Simulation summary

[r2SCAN on HSE06 geometries] wurtzite aluminum nitride, Ga–N complex (Ga_Al–N_i), charge +1, spin 1, about Cs symmetry, nucleus: Al with 4 N at 1.84 to 1.88 Å, 2.62 Å from the atom with the most spin, mean of 2 alike (remark: the isotropic part lacks core polarization): isotropic component of the aluminum-27 hyperfine interaction = 23.8 MHz, axial part b of the aluminum-27 hyperfine interaction (A∥ = A_iso + 2b) = 4.34 MHz
[PBEsol on HSE06 geometries] sapphire (aluminum oxide), Zn–H complex (Zn_Al–H_i), charge -1, spin 1/2, about C3 symmetry, nucleus: Al with 6 O at 1.88 to 1.97 Å and 1 H at 1.95 Å, 1.95 Å from the atom with the most spin (remark: this charge is never the stable one; the isotropic part lacks core polarization): isotropic component of the aluminum-27 hyperfine interaction = -15.1 MHz, axial part b of the aluminum-27 hyperfine interaction (A∥ = A_iso + 2b) = 2.74 MHz